Computed values

| crystal | system | functional | remark | ¹¹⁵In nuclear quadrupole coupling constant (C_Q) [MHz] | asymmetry ηQ of the quadrupole coupling tensor |
|---|---|---|---|---|---|
| low-density non-crystalline InGaZnO4 (mass density 4.75 g/cm³) | In atom (with a share of the trapped electrons; neighbours O at 2.04, 2.19, 2.32 and 2.40 Å; nearest metal In at 2.90 Å; 5.04 Å from the defect) at an O vacancy holding one H (charge -1; as H on metal; the missing O was bonded to 3 In; nearest metals In at 2.0 Å, In at 2.2 Å, In at 2.3 Å, Ga at 3.2 Å and Zn at 3.6 Å) | r2SCAN meta-GGA | such values missed their lab check, which had only other elements; a learned potential made the glass; it may ionize in a larger cell; metals trap two of the electrons, and in HSE06 such forms are almost never as stable as charge +1 | -377 | 0.71 |